Simulation summary

NaCl-type CsF by hybrid DFT (HSE06) => calculated band gap 7.2 eV; vs experimental value: band gap = 10.0 eV